Simulation summary

Compound  Symmetry  System  Functional  Remark  Result
Mn1 O3 Pt1  #148  -  vdW-DF-cx  -  total magnetic moment per atom 0.00 μB/atom
InGaB2N4  I-42m  +1.6% uniaxial strain along [001]  r2SCAN+D3(BJ)  -  computed VBM–CBM gap 2.22 eV
As3 Ba2 Bi1 Fe2 Rh2  #5  -  r2SCAN+rVV10  -  E_form -0.53 eV/atom
Cr1 Fe1 V4  #123  -  DFT (r2SCAN)  -  mean atomic volume 12.2 Å3/atom
Cr2 Mn1 Se4  #2  under biaxial strain of -2% in the (001) plane  DFT-LDA  -  total magnetic moment per atom 0.00 μB/atom
Ga1 Rh1 Zn2  #194  -  r2SCAN+SOC  -  E_form -0.37 eV/atom
KInO2  P63/mmc  -  DFT (PBEsol)  -  GH 49.94 GPa; Young's modulus E in the Hill approximation 127.7 GPa; elastic constant C11 187.6 GPa; elastic constant C12 74.61 GPa; elastic constant C13 45.73 GPa
Pd1 Y1  #63  ε_[010] = +1.2%, uniaxial  DFT (r2SCAN)  -  mean atomic volume 22.4 Å3/atom
Al1 La2 N1 Y1  #123  -  hybrid DFT (HSE06)  -  computed VBM–CBM gap 0.00 eV
GaSb3STe5  R3m  at 2 GPa  r2SCAN+rVV10  -  relative volume change -5.026 %
Ga4 Ge1 S1 Te6  #164  -  r2SCAN+rVV10  -  minimum optical phonon frequency ω_min at the Γ point (imaginary modes negative) -202.7 cm^-1
ScInGeAl  P-1  -  PET-OMat-S (machine-learned potential)  -  mean atomic volume 19.6 Å3/atom
ordered CrTe₁.₅Se₀.₅  #4  -  hybrid DFT (HSE06)  -  density of states N(E) averaged over approximately EF ± 0.4 eV 0.221 states/eV per atom; degree of spin polarisation around EF 62.23 %; max. atomic spin moment ms 3.593 Bohr magnetons; mixing enthalpy with respect to Pa3̄ CrSe₂ and Pa3̄ CrTe₂ 8.258 meV/atom
Na2Mg2SbP  P4/nmm  2 + 2 superlattice  DFT (r2SCAN)  -  calculated density 2.823 g/cm^3; ⟨dNN⟩ 2.834 Å; unit-cell parameter a 4.482 Å; length of lattice vector c 14.49 Å; average distance from Sb to its 9 nearest neighbors 3.108 Å; average distance from P to its 9 nearest neighbors 2.977 Å
Nb2 P4 W1 Zr1  #25  -  DFT (PBEsol)  -  E_form -1.00 eV/atom
Ba2 Cu1 Li1  #123  -  hybrid DFT (HSE06)  doubtful  mean Fermi velocity ⟨vF⟩ 3.402 10⁵ m/s